DFT results

Formula & Space group & System & expt. & Method & Result \\
\hline
Fe1 Li5 O8 Si2 & C2 & - & - & PBE+U & E$_f$ -2.65 eV/atom \\
rutile-type ZrO2 & P42/mnm & -1% biaxial strain in the (001) plane & - & PBEsol & ε$_{zz}$ (z normal to the (001) plane) 0.678 % \\
Cd2OS & P3m1 & +3.6% biaxial strain in the (0001) plane, other dimensions held & - & PET-OMat-S+D3(BJ) (machine-learned potential) & strain energy E$_s$ 23.27 meV per atom; mean in-plane normal stress in the tension-positive convention 4.631 GPa \\
Ba4 Cr1 O12 W2 & R$\bar{3}$m & - & - & PBE+U & largest atomic spin magnetic moment 2.160 μB \\
ordered Sn$_{0.25}$Si$_{0.75}$C & P3m1 & +1% biaxial strain in the (0001) plane & - & vdW-DF-cx & strain energy E$_s$ 3.696 meV per atom; mean in-plane normal stress in the tension-positive convention 4.737 GPa \\
Ni & Fm$\bar{3}$m & -2.25% uniaxial strain along [110] & unstrained Ni (Fm-3m): band gap = 0 eV (a metal, no gap) & PBEsol & theoretical E$_g$ 0.00 eV \\
C5 Si4 Zr1 & R3m & - & - & PET-OMat-S (machine-learned potential) & average volume per atom 11.6 Å³/atom \\
hexagonal RbMgF3 & P63/mmc & +1.2% biaxial strain in the (0001) plane & - & PBEsol & theoretical lowest direct bandgap 6.720 eV \\